| crystal | symmetry | functional | average net Bader charge per Rb atom [e] | average net Bader charge per Pa atom [e] | average net Bader charge per Ir atom [e] | average net Bader charge per O atom [e] |
|---|---|---|---|---|---|---|
| RbPaIrO6 | Imma | r²SCAN | 0.92 | 2.99 | 2.40 | -1.05 |